DFT-r2SCAN predicts that Zn3Mn4Sc2C3 (space group C2/c, no. 15) has a C 2p electron count per atom (filled states) of 3.4 and a C 2p-band center vs. EF (occupied states) of -4.44 eV.